First-principles data

We ran rev-vdW-DF2 on SiHCl(ads) → SiCl(ads) + H(ads) on Si-terminated Mo3Si(110) (remark: this method missed its lab check; the top lies below the separated reactants or products) and found that its intrinsic activation energy of the surface step, from the adsorbed reactant is 0.17 eV. We ran optB88-vdW//rev-vdW-DF2 on the reaction SiIN(CH3)2* → N(CH3)2* + SiI* on Si-terminated C49-TiSi2(021) (axes a < c < b) (remark: the same calculation in rev-vdW-DF2 missed its lab check) and found that its intrinsic activation energy of the surface step, from the adsorbed reactant is 0.32 eV. When MoO(H2O)(NH)* dissociation to MoO(NH)* + H2O* on β-Mo2N(001) (Mo/N termination) is calculated with rev-vdW-DF2 (remark: this method missed its lab check), the intrinsic activation energy of the surface step, from the adsorbed reactant is 0.63 eV. When the reaction AlH3(N(CH3)3)* → AlH3* + N(CH3)3* on Al/Ni-terminated NiAl(110) precovered with 3.2 CH2CHCH2 per nm² (0.94 nm² cell) is calculated with rev-vdW-DF2 (remark: this method missed its lab check on clean surfaces' barriers; only an estimate, as no saddle converged), the intrinsic activation energy of the surface step, from the adsorbed reactant is 0.46 eV and the energy of the activated complex relative to the reactant in the gas phase is -1.04 eV. We ran RPBE//rev-vdW-DF2 on the reaction CH2CH* → CH2* + CH* on Co(0001) and found that its intrinsic activation energy of the surface step, from the adsorbed reactant is 0.91 eV. We ran RPBE//rev-vdW-DF2 on *OSiO → *SiO + *O over Ru(10-15) and found that its intrinsic activation energy of the surface step, from the adsorbed reactant is 1.01 eV. We ran optB88-vdW//rev-vdW-DF2 on splitting of chemisorbed CH2CHCH2 into adsorbed CH2CCH2 and a hydrogen adatom on Al-terminated θ-CuAl2(001) (remark: the same calculation in rev-vdW-DF2 missed its lab check) and found that its intrinsic activation energy of the surface step, from the adsorbed reactant is 1.39 eV. We ran r2SCAN+rVV10//rev-vdW-DF2 on the surface reaction H2_ads → 2 H_ads at the Ni/Si-terminated (111) surface of NiSi (remark: the same calculation in rev-vdW-DF2 missed its lab check) and found that its intrinsic activation energy of the surface step, from the adsorbed reactant is 0.09 eV and its energy of the activated complex relative to the reactant in the gas phase is 0.03 eV. When the reaction CH3CHCH* → CH2CHCH* + H* on Si-terminated NiSi2(111) is calculated with r2SCAN+rVV10//rev-vdW-DF2 (remark: the same calculation in rev-vdW-DF2 missed its lab check), the intrinsic activation energy of the surface step, from the adsorbed reactant is 1.12 eV. When the bond-breaking step that turns adsorbed CH2CHC into adsorbed CHCHC plus hydrogen adatom on Al/Sc-terminated Al3Sc(111) is calculated with RPBE//rev-vdW-DF2, the intrinsic activation energy of the surface step, from the adsorbed reactant is 0.64 eV. We ran rev-vdW-DF2 on the reaction Ti(CH2)* → Ti* + CH2* on Si-terminated TiSi(210) (axes b < c < a) (remark: this method missed its lab check) and found that its intrinsic activation energy of the surface step, from the adsorbed reactant is 0.59 eV. We ran r2SCAN+rVV10//rev-vdW-DF2 on *CH3CH2I → *C2H5 + *I over Rh(111) (remark: the same calculation in rev-vdW-DF2 missed its lab check; the slab's lower magnetic state isn't used) and found that its intrinsic activation energy of the surface step, from the adsorbed reactant is 0.39 eV and its energy of the activated complex relative to the reactant in the gas phase is -1.18 eV.